Formula, Space group, Case, Functional, Remark, Result
W₅N₆(0001) slab, "P6₃/mcm, #193", -, r²SCAN, -, surface energy per unit area 2.5 J/m^2
SnZr₃O₈, "P1̄, #2", -, r²SCAN, -, V/N 12 Å³/atom
HgSc₃S(203) slab, "Pnma, #62", -, r2SCAN+rVV10, -, surface energy per unit area 1.4 J/m^2
tetragonal VPbO₃, -, -, r2SCAN+U, -, largest site-resolved magnetic moment 0.71 μB; magnetization 0.00 T; ferromagnetic stabilization energy relative to the lowest competing magnetic order -16 meV per magnetic atom
AgLa₅Te₄, "C2/m, #12", -, r²SCAN, -, bulk modulus B_0 55 GPa
praseodymium zirconate pyrochlore, -, -, HSE06, -, formation energy -3.6 eV atom⁻¹
UZnSr₂O₆(111) slab, "P2₁/c, #14", -, r²SCAN, perhaps lowered by a distortion, surface energy per unit area 0.9 J/m^2
MnCeK₂O₄, "P2/m, #10", -, r2SCAN+U, -, bulk modulus B_0 84 GPa
WMnCa₂O₆, "P2₁/c, #14", "neutral vacancy on the W sublattice, in the tungsten-rich limit", r2SCAN+U, -, formation energy 7.0 eV
Bi₂Au, "Pa3̄, #205", -, r2SCAN+rVV10, -, formation energy 0.0 eV atom⁻¹
Mg32MoPt16Sn15, P1, -, r²SCAN, -, crystal density 7.75 g/cm^3; energy above the lowest-energy combination of other phases 41 meV per atom; E_coh per atom 3.70 eV atom⁻¹; total DOS at the Fermi energy 0.27 per eV per atom
InPd₃Sr₂, "R3̄m, #166", -, r2SCAN+rVV10, -, magnetization M 0.0 μ_B/atom
SrO₂ (strontium peroxide), "I4/mmm, #139", -, r2SCAN+rVV10, -, magnetization M 0.0 μ_B/atom
Sr15CaCu8Ir8O48, I-4, -, r2SCAN+U, -, G 53 GPa; E 140 GPa
Co₃Mn₄, "R3̄, #148", -, r²SCAN, -, V/N 12 Å³/atom
Cu₃IrLa₂(110) slab, "Fmmm, #69", -, r²SCAN, -, surface energy per unit area 1.0 J/m^2